Simulation summary

We ran r²SCAN+rVV10 on the reaction O-H* + BCl3 + H2O → O-BCl2* + HCl + H2O (first ligand exchange) on α-cristobalite SiO$_{2}$(101) at a hydroxyl coverage of 4.9 nm⁻² (one OH per silanol Si) (periodic cell with a 1.63 nm² cross section) and found that its outward dipole moment change Δμ per cell after the reaction step, relative to the surface before it, excluding any gas-phase product is -0.10 e Å.

When the etch step (*Ge)(*GeH)2Ge• + SF4(g) → (*Ge)(*GeH)2GeF + SF3(g) (the dangling bond taking F from SF4) on H-Ge(110) surface with each top Ge atom singly terminated (periodic slab with a lateral area of 1.36 nm²) is calculated with r²SCAN+rVV10, the change in outward dipole moment per cell from the initial surface to the transition state is -0.35 e Å, the Hirshfeld charge on the reacting Ge atom at the transition state is 0.10 e, the Hirshfeld charge on the reacting S atom at the transition state is 0.41 e and the Hirshfeld charge on the reacting F atom at the transition state is -0.17 e.

We ran r²SCAN+rVV10 on the reaction P(SiH3)3(g) + Cl* → P(SiH3)2* + SiH3Cl(g) (exchange with a surface group; the two bonds swap partners) at a surface Si atom on (001)-oriented silicon with a chemisorbed chlorine adlayer (2×1 reconstruction) (periodic cell with a 2.36 nm² cross section) and found that its outward dipole moment change Δμ per cell after the reaction step, relative to the surface before it, excluding any gas-phase product is 0.20 e Å.